We ran DFT-r2SCAN on monoclinic PdAg3F6 (P21/c) and found that its mass-specific isochoric heat capacity at 298 K is 0.418 J/g·K.